Simulation summary

Compound & Space group & Method & Density of states within about 0.2 eV of the Fermi level [states/eV per atom] \\
\hline
Zr2Nb4C3 & P-3m1 & PW91 & 0.626 \\